According to DFT (PBE), Mn2PI (Cm) (uniaxial strain ∥ [100]: -2%) has a volume per atom of 20.1 Å³ per atom.